Computed values

Formula & Symmetry & System & Functional & Remark & net magnetic moment μ [Bohr magnetons per atom] \\
\hline
(11$\bar{2}$0) CoCuSn$_{2}$ surface & P$\bar{6}$m2, No. 187 & 10.0 Å thin film & PBEsol & - & 0.0 \\
C$_{2}$CuF$_{6}$O$_{6}$S$_{2}$ & P$\bar{1}$, No. 2 & two-dimensional (2D) nanosheet, 2-layer slab & rVV10 & - & 0.1 \\
(110) CrFeSb$_{4}$ surface & P2/m, No. 10 & 5.5 Å thin film & PBEsol+SOC & - & 0.4 \\
(10$\bar{1}$1) mu-Fe$_{7}$W$_{6}$ surface & - & 12.0 Å thin film & r2SCAN & - & 1.3 \\
(001) Ni$_{5}$PPt$_{6}$ surface & Immm, No. 71 & 5.7 Å thin film & HSE06 & - & 0.5 \\
Co3Ni & R-3m & (11-20) surface, 3.7 Å film & r2SCAN & - & 1.7 \\
(110) arsenopyrite-type AsFeSe surface & - & 11.8 Å thin film & EV93 & doubtful & 0.3 \\
(010) CGa$_{2}$Mn$_{2}$Sc$_{2}$ surface & C2/m, No. 12 & 8.2 Å thin film & PBEsol & - & 0.3 \\
(10$\bar{1}$1) AlCo$_{2}$Cu$_{2}$ surface & R$\bar{3}$m, No. 166 & 8.8 Å thin film & PBEsol & doubtful & 0.2 \\
(11$\bar{2}$0) Al$_{3}$CoNiRh surface & P3m1, No. 156 & 8.2 Å thin film & LDA & - & 0.0 \\
(110) AlAuCuMn surface & F$\bar{4}$3m, No. 216 & 4.3 Å thin film & LDA & - & 1.1 \\
Al$_{3}$Fe$_{4}$ & - & thin (001)-oriented layer, slab thickness ca. 10 Å, Miller indices {100} in the underlying cubic lattice, Ga substitution at the outermost Al positions & LDA & - & 1.1 \\
(110) CoCu$_{2}$Pt$_{3}$ surface & Pmm2, No. 25 & 6.5 Å thin film & HSE06 & - & 0.5 \\
(100)-oriented tetragonal Ni2CeGe2 surface & I4/mmm, No. 139 & 4.1 Å thick & PBEsol+SOC & - & 0.1 \\
AuFeO$_{6}$Sr$_{2}$ & R$\bar{3}$, No. 148 & - & HSE06 & not the ground state & 0.5 \\
(101) CsCuF$_{3}$ surface & P4/mbm, No. 127 & 11.7 Å thin film & SOGGA & - & 0.0 \\